DFT results

Calculations on the (11-20) facet of BaIrSbO6 (P312, no. 149) (10.6 Å film) with r2SCAN+D3(BJ) yield a total magnetic moment per atom of 0.11 μB per atom. Calculations on LaAuSi (P-6m2, no. 187) with HSE06 hybrid DFT yield a density of electronic states g(E) within roughly 0.2 eV on either side of the Fermi level of 0.454 states/eV per atom and a mean Fermi speed of 4.018 10⁵ m/s. Calculations on Li substituting for Nb in NbRu2Al (Fm-3m) (1 in 8) with OFR2 yield a substitutional energy of 2.54 eV. With DFT-LDA, we obtain for a neutral nickel vacancy (site 2 of 2) in CoNi3Si8 (Cmmm, no. 65) (24-atom cell) a density of electronic states g(E) within roughly 0.4 eV on either side of the Fermi level of 0.258 states/eV per atom. Calculations on a neutral Pd-on-Si antisite (next to 4 Ni, 4 Pd and 1 Pt) in PtPdNi2Si2 (P4mm) (24-atom cell, from the pure elements) with PET-OMat-S (machine-learned potential) yield a defect formation enthalpy ΔH_f of 2.76 eV. With HSE06 hybrid DFT, we obtain for the (100) facet of InAu5Sb2 (P2_1/m, no. 11) (9.7 Å film) (remark: doubtful: it includes the strain energy of another functional's geometry) a γ_surf of 0.35 J/m^2. With r2SCAN meta-GGA, we obtain for bismuth incorporated on the tin sublattice in Rh3Sn (I4/mmm, no. 139) (1 in 8) a density of electronic states g(E) within roughly 0.4 eV on either side of the Fermi level of 1.058 states/eV per atom. With HSE06 hybrid DFT, we obtain for the (100) facet of InGa3 (I4/mmm, no. 139) (8.1 Å film) (remark: doubtful) a density of electronic states g(E) within roughly 0.2 eV on either side of the Fermi level of 0.288 states/eV per atom. With HSE06 hybrid DFT, we obtain for the (010) facet of CsLiCd3O4 (Cm, no. 8) (5.6 Å film) (remark: doubtful: it includes the strain energy of another functional's geometry) a γ_surf of 0.70 J/m^2. Calculations on a neutral interstitial oxygen atom in ZrPd9Sb2 (P4/mmm, no. 123) (24-atom cell, from the pure elements) with r2SCAN meta-GGA yield a defect formation enthalpy ΔH_f of -1.03 eV. Calculations on CsNaTlBi (R3m, no. 160) with HSE06 hybrid DFT yield a computed energy band gap of 0.58 eV. Calculations on the (110) facet of Ga3PAs2 (C222_1, no. 20) (15.9 Å film) with r2SCAN meta-GGA yield an E_vac − E_VBM of 5.10 eV. Calculations on the (100) facet of Au2Cu13 (P-1, no. 2) (10.7 Å film) with r2SCAN meta-GGA yield a density of electronic states g(E) within roughly 0.2 eV on either side of the Fermi level of 0.273 states/eV per atom. With HSE06 hybrid DFT, we obtain for MgCdZn4Te6 (Pmm2) a computed widest gap in the density of states around E_F of 2.107 eV and a computed energy gap between occupied and unoccupied states of 2.107 eV. Calculations on silver incorporated on the aluminum sublattice in AlSb (aluminium antimonide) (1 in 27) with DFT-LDA (remark: doubtful: the moment doesn't fit the electron count, so bands are partly filled on this k-mesh) yield a computed widest gap in the density of states around E_F of 0.956 eV and a computed energy gap between occupied and unoccupied states of 0.000 eV. Experimentally, undoped AlSb (sphalerite, F-43m) has a band gap of 1.58 eV (300 K, indirect). Calculations on the (11-20) surface of Ga5PAs3Sb (R3m) (8.1 Å film) with HISS (remark: doubtful: it includes the strain energy of another functional's geometry) yield a γ_surf of 0.68 J/m^2. Calculations on the (010) facet of Ge5S2SeTe2 (Cm, no. 8) (5.9 Å film) with HSE06 hybrid DFT yield a computed energy band gap of 0.54 eV. Calculations on TlAsTe2 (R-3m, no. 166) with SevenNet-l3i5 (machine-learned potential) yield a bulk modulus B_0 of 29 GPa. Calculations on Ca5MgTe4S2 (C2/m, no. 12) with r2SCAN meta-GGA yield a harmonic mean of the directional hole effective masses of 0.387 m_e. Calculations on Pb substituting for Cd in chalcopyrite CdSnP2 (I-42d) (1 in 8) with GGA-PBEsol yield a substitutional energy of 1.55 eV. Calculations on Au4As4SeS3 (P1, no. 1) with rev-vdW-DF2 yield a formation energy from the elements of -0.09 eV per atom. Calculations on RuOs2Pd4 (C2/m) with DFT-LDA (remark: doubtful: it includes the strain energy of another functional's geometry) yield a formation energy from the elements of 0.16 eV per atom. With r2SCAN meta-GGA, we obtain for the (110) facet of VCrMnSi (F-43m, no. 216) (6.0 Å film) (remark: doubtful) a γ_surf of 2.29 J/m^2. With HISS, we obtain for the (0001) surface of Mg2ScPd2 (P-3m1) (11.0 Å film) a work function φ of 3.38 eV.